[DFT (PBEsol)] SrEuAu2Zn4Ge2 (Amm2): average bond length from Sr to its 16 closest atoms = 3.358 Å